Computed values

SO2 adsorbate on a bare m-HfO2(-111) slab, 0.76 intact molecules per nm² by r²SCAN+rVV10 -> shortest bond from adsorbate O to surface Hf 2.18 Å, shortest bond from adsorbate S to surface O 1.60 Å, largest change in S-O bond length on adsorption 0.090 Å